With RPBE//rev-vdW-DF2, we obtain for the dissociation of adsorbed H$_{2}$ into 2 H adatoms on Mo(321) with SiCl preadsorbed at 5.4 nm⁻² (1.11 nm² cell) (remark: an adsorbed state may be short-lived; the layer is metastable) a reverse barrier height, E$_{b}$,rev, from products at infinite separation on the surface of 0.99 eV.